Simulation summary

Q: What does r²SCAN give for CaCdBi4O12 in Pm?
A: The formation energy is -1.1 eV/atom.

Q: What does rSCAN give for a film, in (111) orientation, of cadmium metal (Cd) (≈13 Å thick, Cd → Ge substitution at the outermost Cd sites) (remark: doubtful)?
A: The density of states within about 0.2 eV of the Fermi level is 0.346 states/eV per atom.

Q: What does LDA give for the (010) surface plane of ordered Zr0.5Ti0.5Si2 in #38 (3.6 Å thick) (remark: doubtful: it includes the strain energy of another functional's geometry)?
A: The surface energy is 2.3 J/m2.

Q: What does PBEsol give for the (11-20) surface plane of ordered In0.2Ga0.4Al0.4Sb in #160 (4.4 Å thick)?
A: The calculated band gap is 1.2 eV.

Task: estimate the PBE result for ordered In0.4Ga0.2Al0.4Sb in #160.
Answer: formation energy -0.1 eV/atom

Q: What does PBEsol give for S substituting for P (site 3 of 6) in Ga5BP6 in P3m1 (1 in 18)?
A: The calculated widest gap near the Fermi level is 0.521 eV and the calculated gap between filled and empty levels is 0.000 eV.

Task: estimate the PBEsol result for ordered Cs0.5Rb0.5Ag2I3 in #38.
Answer: hole mass (harmonic mean over directions) 0.688 m_e, shear modulus (Hill average) 5.71 GPa, Young's modulus (Hill average) 14.81 GPa, highest zone-centre vibration of the computed cell 155.8 cm⁻¹, energy of mixing from CsAg2I3 and RbAg2I3 in the Cmcm structure 0.263 meV/atom and Poisson's ratio (Hill average) 0.296

Task: estimate the MACE-MPA-0 (machine-learned potential) result for the (110) surface of Mo3MnAl2 in P4mm (4.4 Å film).
Answer: surface energy 2.0 J/m2

Task: estimate the HSE06 result for CeZrO2S2 in #160.
Answer: calculated band gap 2.2 eV

Q: What does LDA give for TiAu4 in I4/m?
A: The density of states within about 0.2 eV of the Fermi level is 0.721 states/eV per atom.

Q: What does PW91 give for the (11-20) surface plane of In2SbBi in #160 (9.5 Å thick)?
A: The calculated band gap is 0.5 eV.

Task: estimate the PBEsol result for a film, in (111) orientation, of Ag3In (≈10 Å thick, Ag → Cd substitution at the outermost Ag sites).
Answer: density of states within about 0.2 eV of the Fermi level 0.268 states/eV per atom

Q: What does PET-MAD-S 1.6 (machine-learned potential) give for ordered Ga0.4Al0.6As in #160?
A: The volume is 23 Å³/atom.

Task: estimate the r²SCAN result for ZrSnGeSiO8 in Imm2.
Answer: electron effective mass 0.34 m_e

Q: What does LAK give for NbWC2 in #123?
A: The density of states within about 0.4 eV of the Fermi level is 0.400 states/eV per atom.

Q: What does PBEsol give for neutral boron at an interstitial site in ZrCu5 in #216 (supercell of 24 atoms, under zirconium-rich conditions)?
A: The formation energy is 1.3 eV.

Q: What does PET-OMat-S (machine-learned potential) give for the (010) surface plane of sinoite (disilicon dinitride oxide) (8.3 Å thick)?
A: The surface energy is 2.0 J/m2.

Q: What does r2SCAN+rVV10 give for the neutral oxygen vacancy (site 2 of 6) in Pb3SnTi2O9 in #1 (45-atom host supercell, chemical potentials taken from the elemental phases)?
A: The formation energy is 3.7 eV.

Q: What does PBE give for neutral nitrogen at an interstitial site in niobium metal (Nb) in #229 (32-atom host supercell, chemical potentials taken from the elemental phases)?
A: The formation energy is -2.5 eV.

Q: What does r²SCAN give for Ni6InSnBiSb in #25?
A: The density of states within about 0.4 eV of the Fermi level is 0.500 states/eV per atom.

Task: estimate the rigid-ion Morse (force field) result for MgGeO3 in C2/m.
Answer: elastic Debye temperature 582.5 K

Q: What does PBE give for the (100) surface plane of α-cadmium(II) sulfate in #31 (9.8 Å thick)?
A: The electron affinity is 4.6 eV.

Q: What does rigid-ion Morse (force field) give for the (001) surface plane of barium orthotitanate (Ba2TiO4) in #139 (6.7 Å thick)?
A: The surface energy is 0.6 J/m2.

Q: What does AM05 give for a film, in (10-10) orientation, of gallium(III) phosphide (GaP) (≈10 Å thick, P → N substitution at the outermost P sites)?
A: The electron affinity is 4.0 eV.